Compound  Space group  Case  Theory  Remark  Result
Ru7Rh2  P-31m  -  HSE06 hybrid DFT  -  electronic DOS in a window of about ±0.2 eV centered on the Fermi energy 0.769 states/eV per atom; Voigt–Reuss–Hill shear modulus 230.6 GPa; Hill-averaged Young's modulus 564.5 GPa; elastic modulus C$_{11}$ 696.4 GPa; elastic modulus C$_{12}$ 187.8 GPa; elastic modulus C$_{13}$ 146.7 GPa
HfIrAl intermetallic  F$\bar{4}$3m, #216  -  r2SCAN meta-GGA  -  calculated energy gap 0.00 eV
molybdenum trisulphide (MoS$_3$)  Imma, #74  -  HSE06 hybrid DFT  -  average volume per atom 18.9 Å³ per atom
NaTbO$_2$ (sodium terbium oxide)  I4$_1$/amd, #141  +1% biaxial strain in the (001) plane  HISS  -  average volume per atom 13.9 Å³ per atom
Hf$_6$TeSe$_3$  Amm2, #38  -  DFT-LDA  doubtful: it includes the strain energy of another functional's geometry  enthalpy of formation -0.90 eV/atom
Hg$_2$MgZn$_3$S$_4$Se$_2$  Pm, #6  -  r2SCAN meta-GGA  -  enthalpy of formation -0.78 eV/atom
ZnAl$_2$SnO$_6$ (zinc aluminum tin oxide)  P$\bar{3}$m1, #164  on the lattice of CdAl2SnO6  HSEsol  -  calculated minimum direct band gap 0.447 eV
Li$_2$ScTlS$_2$Se$_2$  P1, #1  -  HSE06 hybrid DFT  -  lattice parameter along the a axis 5.878 Å; b 5.882 Å; lattice constant c 7.119 Å; density 4.029 g/cm3; average nearest-neighbor distance 2.491 Å; shortest bond length from Tl to its first coordination sphere 2.553 Å
PdAg$_8$ intermetallic  I4/mmm, #139  -  WC  -  average volume per atom 16.6 Å³ per atom
Ti$_4$PtLi intermetallic  P4/mmm, #123  -2.4% biaxial strain in the (110) plane  r2SCAN meta-GGA  without LO-TO splitting  maximum zone-center phonon frequency (no LO-TO splitting) 416 1/cm
Ti4Ru3Al  Pmmm  -  r2SCAN+D3(BJ)-ATM+SOC  -  electronic DOS in a window of about ±0.2 eV centered on the Fermi energy 0.428 states/eV per atom
HfZn$_5$ intermetallic  Cmmm, #65  -  DFT (PBEsol)  -  elastic-constant Debye temperature T$_D$ 327.0 K